Calculated properties

hexagonal La2O3 (P-3m1), Ni on La's site, net spin 2 μB at charge -1 and 1 μB at charge -2, in a metastable form at charge -2 / DD-r2SCAN (remark: it has rearranged away from the named sites; such values missed their lab check) / relaxation energy (charge -1, from the geometry of charge -2): 1.52 eV / relaxation energy (charge -2, from the geometry of charge -1): 1.65 eV
fluorinated α-Al2O3 (0001) with terminal and bridging F coverages of 5.1 and 5.1 nm⁻², recoil ejection of F from the surface, 14.99 eV F recoil perpendicular to and away from the surface, site 2.33 Å below the outermost atom, 3 F–Al surface bonds, cell area 1.37 nm², 0 K, one run / r2SCAN molecular dynamics / greatest force pulling the F back: 7.01 eV/Å / rise of the F at the greatest force: 1.43 Å / angle of its flight from the normal (as the F comes clear): 28 degrees / kinetic energy of its lateral motion (as the F comes clear): 0.36 eV / kinetic energy of the slab (as the F comes clear): 2.62 eV / largest displacement in the slab (as the F comes clear): 2.59 Å
pre-reaction complex of the gas-phase protolysis Ti(NH2)2Br2 + NH3 → Ti(NH2)3Br + HBr, S = 0 / ωB97M-V//ωB97X-D3(BJ) (remark: not checked against measurements) / enthalpy at 298 K relative to the separated reactants: -62.4 kJ/mol
Al-site-doped AlSb (F-43m) with 5.4×10²⁰ Zn atoms per cm³ (3.12% of that sublattice), neutral dopants in a periodic supercell, lattice constants fixed at the undoped r2SCAN+rVV10 values, without SOC / TASK on r2SCAN geometries (remark: not checked against measurements) / shift of the valence band edge on doping (aligned at the host's cores): 0.100 eV / spectral weight kept by the valence band edge: 96 % / share of the valence band edge on Zn: 1.7 % / shift of the conduction band edge on doping (aligned at the host's cores): 0.056 eV / spectral weight kept by the conduction band edge: 99 % / share of the conduction band edge on Zn: 0.8 %